## 1T-chromium ditelluride, ultrathin sheet, 3-layer
rev-vdW-DF2 results
density of states within about 0.2 eV of the Fermi level: 0.570 states/eV per atom
spin polarisation near the Fermi level: 55.86 %
largest spin moment on one atom: 2.695 μB

## ScZr9Al2 in P4/mmm, neutral zirconium-site vacancy (site 4 of 4), 24-atom cell, μi = μi(pure element)
PET-OMat-S (machine-learned potential) results
defect formation energy: 2.04 eV

## Hf3ZrRh2 in P4mm, Ta substituting for Hf (next to 5 Hf, 4 Rh and 4 Zr), 1 in 12
MACE-MPA-0 (machine-learned potential) results
substitution energy: 0.57 eV

## UCo in I213, (110) face, 4.4-Å-thick slab
GGA-PBEsol results
remark: doubtful
net moment: 0.50 μB per atom

## MgRh2Zn2, (100)-oriented film, thickness t ≈ 14 Å (ordered-cell indices)
vdW-DF-cx results
density of states within about 0.2 eV of the Fermi level: 0.449 states/eV per atom

## Ti5Se4 in I4/m, C substituting for Se, 1 in 12
r²SCAN results
lattice constant a: 9.648 Å
lattice constant c: 3.479 Å
mean distance from the doped site to its 6 nearest neighbours: 2.211 Å
change in volume per atom: -1.135 %

## ScAu2Al in Fm-3m, (110) surface, 4.6 Å film
vdW-DF-cx results
remark: doubtful
density of states within about 0.2 eV of the Fermi level: 0.582 states/eV per atom

## RhCo5Ni in R3m, (11-20) surface, 6.3 Å film
r²SCAN results
work function: 4.48 eV

## Ru2Co3Ni in P3m1, (11-20) face, 5.2-Å-thick slab
GGA-PBEsol results
density of states within about 0.2 eV of the Fermi level: 1.438 states/eV per atom
spin polarisation near the Fermi level: -39.19 %
largest spin moment on one atom: 1.909 μB

## Ti4PtZn, (101)-oriented film, approximately 9 Å thick
HSE03 results
work function: 3.16 eV

## Ba3Fe2ZnO9 in P-3m1
PBEsol+DMFT results
calculated band gap: 0.89 eV

## ZnIn2S2Se2 in P1, selenium-site iodine (site 2 of 2), 1 in every 10 substituted
LDA results
remark: doubtful: it includes the strain energy of another functional's geometry
substitution energy: 0.88 eV

## La6Rh2CoPt in R3, rhodium-site palladium (next to 1 Co and 6 La), 1 in every 8 substituted
GGA-PBEsol results
substitution energy: 0.08 eV

## CrRh5 in Cmmm, (010) face, 5.6-Å-thick slab
SevenNet-l3i5 (machine-learned potential) results
surface energy: 2.15 J/m²

## Ti6In2N, (111) film, about 10 Å thick (on the ordered crystal's own axes)
r²SCAN results
work function: 4.56 eV

## In7N2P2Sb3 in R3m, neutral In vacancy (site 5 of 7), 42-atom cell, from the pure elements
PET-OMAD-S (machine-learned potential) results
defect formation energy: 1.79 eV

## CrV2MoO6 in R3, molybdenum-site indium, 1 in every 4 substituted
r²SCAN results
remark: not the ground state; doubtful
lattice constant a: 5.066 Å
lattice constant c: 13.95 Å
mean distance from the doped site to its 6 nearest neighbours: 2.167 Å
change in volume per atom: 0.594 %

## CaHfIr in P4/nmm, hafnium-site tantalum, 1 in every 8 substituted
HSE results
remark: doubtful: it includes the strain energy of another functional's geometry
substitution energy: 0.51 eV

## FeCo2Pd2 in P-1
SOGGA results
density of states within about 0.4 eV of the Fermi level: 1.003 states/eV per atom
spin polarisation near the Fermi level: -57.72 %
largest spin moment on one atom: 2.752 μB

## Sb2AsS2 in C2/m, arsenic-site carbon, 1 in every 6 substituted
r2SCAN+D3(BJ) results
lattice constant a: 10.77 Å
lattice constant b: 3.910 Å
lattice constant c: 12.52 Å
mean distance from the doped site to its 3 nearest neighbours: 2.072 Å
change in volume per atom: -1.835 %

## V3WRu2 in Cmmm
r²SCAN results
lattice constant a: 4.262 Å
lattice constant b: 12.78 Å
lattice constant c: 6.031 Å
density: 10.90 g/cm³
mean distance to the nearest neighbour: 2.603 Å
shortest distance between two atoms: 2.594 Å

## CuZn2WO6 in P1, neutral O vacancy (site 5 of 6), 30-atom cell
GGA-PBEsol results
net spin moment of the cell: 1 μB
largest spin moment on one atom: 0.427 μB

## FeCoNi4 in P3m1
OFR2 results
density of states within about 0.4 eV of the Fermi level: 1.201 states/eV per atom
spin polarisation near the Fermi level: -65.74 %
largest spin moment on one atom: 2.587 μB

## palladium phosphide sulfide in P213
GGA-PBEsol results
bulk modulus: 130 GPa